Be4TeS3 (Pmn21, no. 31) | r2SCAN | volume: 16.3 Å³ per atom
Tl15Sr16AuBr32Cl16 (Cmm2) | r2SCAN+rVV10 | bulk modulus: 23 GPa
BaLa2GeSe2 (P-3m1, no. 164) | r2SCAN+rVV10 | shear modulus: 33 GPa | Young's modulus: 82 GPa
ScAlO3 (R3c, no. 161) | HSEsol | calculated band gap: 6.70 eV
HfO2 (P63/mmc, no. 194) | HSE06+D3 | energy of formation: -2.78 eV per atom [experiment: HfO2 (hafnia): formation enthalpy = -1113 kJ/mol (298.15 K)]
Tl2WO6 (P321, no. 150) | r2SCAN | energy to sulfide it with H2S: -7.48 eV per H₂S
A15 Nb3Sb, (100) surface plane | r2SCAN (remark: on (100), next to Nb) | barrier to splitting adsorbed H2O in r2SCAN: 0.37 eV | transition-state energy for splitting H2O in r2SCAN: -0.45 eV | energy of H2O's fragments side by side in r2SCAN: -2.31 eV
Mg2HfV2O6 (Pnma, no. 62), neutral missing vanadium atom (Va_V) | r2SCAN+U | change of the net moment by a vacancy: 1 μB
Pb2RhTaO6 (Fm-3m, no. 225) | r2SCAN | shear modulus: 78 GPa | Young's modulus: 206 GPa
PbMn4O9 (C2/m, no. 12) | r2SCAN+U+rVV10 | largest atomic moment: 2.67 μB | magnetisation: 0.76 T | lead of parallel spins over the best other order: 1 meV per magnetic atom
ReN2H (P63mc, no. 186) | r2SCAN+rVV10 | density: 10.13 g/cm³ | energy above competing phases: 6 meV/atom | cohesive energy: 5.26 eV/atom
ZrAlCN (P3m1, no. 156), neutral missing N atom (VN), N-rich | r2SCAN | defect formation energy: 3.77 eV